Simulation summary

When orthorhombic Hf₂O₅Ti (#36) (at 6 GPa) is calculated with HSE06, the calculated VBM–CBM gap is 1.48 eV.

When hexagonal Co₄FeMn (#191) is calculated with HSE06, the calculated VBM–CBM gap is 0.00 eV.

We ran MS2 on rhombohedral Co₃FeY₂ (#166) and found that its calculated VBM–CBM gap is 0.00 eV.

We ran HSE06 on monoclinic Co₂Ge₄Ti₃ (#12) and found that its calculated VBM–CBM gap is 0.00 eV.

When triclinic S₂SeTe₃Zn₆ (#1) is calculated with HSE06, the calculated VBM–CBM gap is 2.16 eV.

When orthorhombic Co₂WY₂ (#71) is calculated with PBEsol, the calculated VBM–CBM gap is 0.00 eV.

We ran ωB97X on Ba2SeH2 (I4/mmm) and found that its calculated VBM–CBM gap is 7.61 eV.

We ran HSEsol on tetragonal lead selenide (#139) and found that its calculated VBM–CBM gap is 0.69 eV. Experiment gives PbSe (halite, Fm-3m) a band gap of 0.27 eV.

We ran HSE06 on hexagonal CoGe₂Pt₂Ti (#187) (at 6 GPa) and found that its calculated VBM–CBM gap is 0.00 eV.

We ran LDA on cubic Ni₇W (#225) (+2.4% uniaxial strain along [111]) and found that its calculated VBM–CBM gap is 0.00 eV.

When tetragonal CrCu₂Se₄ (#121) (+1% uniaxial strain along [001]) is calculated with r2SCANh, the calculated VBM–CBM gap is 0.78 eV.

When SnSeO (P31) (-1% biaxial strain in the (0001) plane) is calculated with B1WC, the calculated VBM–CBM gap is 2.05 eV.

When cubic BRh₃Ta (#221) (on the lattice of HfRh3B) is calculated with HSE06, the calculated VBM–CBM gap is 0.00 eV.

When alpha-B (R-3m) (+0.8% uniaxial strain along [11-20]) is calculated with HSE06, the calculated VBM–CBM gap is 2.10 eV. In the lab, unstrained B (phase not stated) shows a band gap of 1.5 eV (approximate).

When trigonal CsGeI₆Sb (#149) is calculated with mBJ, the calculated VBM–CBM gap is 2.77 eV.

We ran r2SCAN on orthorhombic GaMn₅ (#65) (remark: doubtful) and found that its calculated VBM–CBM gap is 0.00 eV.

When orthorhombic Cl₂F₃ISi (#64) (at 0.5 GPa) is calculated with DSH, the calculated VBM–CBM gap is 5.36 eV.

We ran HSE06 on Nb5Pt2 (I4/mmm) and found that its calculated VBM–CBM gap is 0.00 eV.

When monoclinic Al₄As₄Ga₃In₃P₆ (#8) (on the lattice of In3Ga3Al4P6Sb4) is calculated with HSE06, the calculated VBM–CBM gap is 1.14 eV.

When monoclinic Al₂INaS₃ (#8) is calculated with DD-RSH-CAM, the calculated VBM–CBM gap is 4.49 eV.

We ran HSE06 on K2MoOCl5 (I4mm) and found that its calculated VBM–CBM gap is 2.59 eV.

When tetragonal GeZr₂ (#129) is calculated with HSE12s, the calculated VBM–CBM gap is 0.00 eV.

We ran GLLB-SC on trigonal P₂Pb₃Se₆ (#147) (+2% uniaxial strain along [1-100], other dimensions held) and found that its calculated VBM–CBM gap is 1.58 eV.

When tetragonal BeMnO₂ (#122) (on the lattice of BeMgO2) is calculated with DD-r2SCANH, the calculated VBM–CBM gap is 3.77 eV.

When monoclinic C₈H₈Br₄ (#14) is calculated with TPSSh, the calculated VBM–CBM gap is 4.30 eV.

When orthorhombic NO₂ScSi (#74) is calculated with TM, the calculated VBM–CBM gap is 1.56 eV.

When LuSb2O4Cl (P4/mmm) is calculated with revPBE0, the calculated VBM–CBM gap is 2.51 eV.

When rhombohedral Mo₂O₈PbTl₂ (#166) is calculated with OFR2, the calculated VBM–CBM gap is 3.31 eV.

We ran HSE12s on orthorhombic MoNbS₈TaZr (#25) and found that its calculated VBM–CBM gap is 0.00 eV.

We ran evGW0@r2SCAN on C7H3F2P (P21/m) and found that its calculated VBM–CBM gap is 5.03 eV.

We ran MN12-SX on cubic calcium disulfide (#205) and found that its calculated VBM–CBM gap is 3.84 eV.

We ran HSEsol on rhombohedral AlCu₂Sr₂ (#166) (-1.2% biaxial strain in the (0001) plane) and found that its calculated VBM–CBM gap is 0.00 eV.